r²SCAN+D4 gives orthorhombic C2Cl4N3P in Cmcm (biaxially strained by -1.5% in the (010) plane) a ΔE vs. the undeformed cell of 0.585 meV atom⁻¹ and a ⟨σ∥⟩ (tension positive) of -0.351 GPa.
DFT (LDA) predicts that rhombohedral RhO2 (rhodium dioxide) in R-3m (in the CoO2 lattice) has a calculated bandgap of 0.00 eV.